Simulation summary

A-La$_2$O$_3$, Si$_{La}$-O$_{i}$, charge 0, spin 1/2, about C1 symmetry, nucleus: O with 1 O at 2.20 Å and 5 La at 2.49 to 2.84 Å, with the most spin by hybrid DFT (HSE06) (remark: this charge is never the stable one) -> p-orbital spin population in the atom's PAW sphere 0.467 electrons
ordered Hf$_{0.5}$Zr$_{0.5}$O$_2$ [Pc], Cr$_{Hf}$ center, polar orthorhombic phase, Hf and Zr in alternate (001) planes, charge +1, spin 1/2, about C1 symmetry, nucleus: O with 1 Cr at 1.94 Å, 2 Zr at 2.17 to 2.30 Å and 1 Hf at 2.41 Å, 1.94 Å from the atom with the most spin by hybrid DFT (HSE06) (remark: may be spin-contaminated) -> p-orbital spin population in the atom's PAW sphere -0.014 electrons
wurtzite AlN, Li$_{Al}$-H$_{i}$, charge +1, spin 1, about Cs symmetry, nucleus: N with 4 Al at 1.87 to 1.90 Å, 2.91 Å from the atom with the most spin, mean of 2 alike by hybrid DFT (HSE06) (remark: the ground state is unsure) -> p-orbital spin population in the atom's PAW sphere 0.038 electrons
orthorhombic hafnium oxide (HfO$_2$) [Pca2$_1$], Mg$_{Hf}$-Si$_{Hf}$, charge -3, spin 1/2, about C1 symmetry, nucleus: O with 3 Hf at 2.07 to 2.14 Å, 2.72 Å from the atom with the most spin by hybrid DFT (HSE06) (remark: the electron may be partly the host's own) -> p-orbital spin population in the atom's PAW sphere 0.017 electrons
Si2N2O [Cmc21], B on Si's site next to P on Si's site, charge -1, spin 1/2, about C1 symmetry, nucleus: N with 3 Si at 1.71 to 1.75 Å, 3.03 Å from the atom with the most spin by hybrid DFT (HSE06) (remark: this charge is never the stable one) -> p-orbital spin population in the atom's PAW sphere 0.016 electrons
zircon-type HfSiO$_4$, La$_{Hf}$-La$_{Hf}$, charge 0, spin 1, about C1 symmetry, nucleus: O with 1 Si at 1.60 Å, 1 Hf at 2.11 Å and 1 La at 2.52 Å, 7.0 Å from the atom with the most spin by hybrid DFT (HSE06) (remark: the defect's images may have set the spin's place) -> p-orbital spin population in the atom's PAW sphere 0.156 electrons
m-ZrO$_2$, Mn$_{Zr}$ center, charge +2, spin 1/2, about C1 symmetry, nucleus: O with 1 Mn at 1.87 Å and 2 Zr at 2.10 Å, 1.87 Å from the atom with the most spin by hybrid DFT (HSE06) (remark: the ground state is unsure; may be spin-contaminated) -> p-orbital spin population in the atom's PAW sphere -0.039 electrons
β-Ga2O3 [C2/m], Al on Ga's site next to Mg on Ga's site, charge +1, spin 1, on the Ga site with 6 O at a mean 2.00 Å and the Ga site with 6 O at a mean 2.00 Å, about C1 symmetry, nucleus: O with 2 Ga at 1.86 to 1.87 Å and 1 Al at 1.88 Å, 5.12 Å from the atom with the most spin by hybrid DFT (HSE06) -> p-orbital spin population in the atom's PAW sphere 0.049 electrons
theta-Al2O3 [C2/m], F on O's site next to interstitial H, charge +1, spin 1/2, on the O site with 3 Al at a mean 1.83 Å, about C1 symmetry, nucleus: O with 3 Al at 1.77 to 1.87 Å, 2.28 Å from the atom with the most spin by hybrid DFT (HSE06) (remark: this charge is never the stable one) -> p-orbital spin population in the atom's PAW sphere 0.028 electrons
argutite (GeO$_2$), As$_{Ge}$-Si$_{Ge}$, charge 0, spin 1/2, about C2v symmetry, nucleus: O with 2 Ge at 1.87 to 1.90 Å and 1 As at 1.95 Å, 1.95 Å from the atom with the most spin, mean of 2 alike by hybrid DFT (HSE06) (remark: this charge is never the stable one) -> p-orbital spin population in the atom's PAW sphere 0.077 electrons
h-BN, Al$_{B}$-N$_{B}$, at the measured lattice, charge -1, spin 1/2, about C1 symmetry, nucleus: N with 3 B at 1.43 to 1.48 Å, 1.48 Å from the atom with the most spin, the higher in isotropic coupling's size of 2 such by hybrid DFT (HSE06) (remark: this charge is never the stable one; a lower, rearranged state exists) -> p-orbital spin population in the atom's PAW sphere 0.022 electrons
low quartz (SiO$_2$), Ga$_{Si}$-Cu$_{i}$, charge -1, spin 1/2, about C1 symmetry, nucleus: O with 2 Si at 1.62 Å, 3.0 Å from the atom with the most spin by hybrid DFT (HSE06) (remark: this charge is never the stable one) -> p-orbital spin population in the atom's PAW sphere 0.007 electrons
C-type Y$_2$O$_3$, Hf$_{Y}$-Vac$_{Y}$, charge -1, spin 1/2, on the Y site with 6 O at a mean 2.28 Å and the Y site with 6 O at a mean 2.28 Å, about C1 symmetry, nucleus: O with 3 Y at 2.28 to 2.40 Å, with the most spin by hybrid DFT (HSE06) (remark: this charge is never the stable one) -> p-orbital spin population in the atom's PAW sphere 0.686 electrons